Computed values

At the HSE06 level, Sc2SnSeS3 in Cm shows a direction-averaged hole mass m_h (harmonic mean) of 0.452 m₀ and an energy of mixing ΔE_mix (reference states: Sc2SnSe4 and Sc2SnS4, both in space group C2/m) of -5.169 meV atom⁻¹.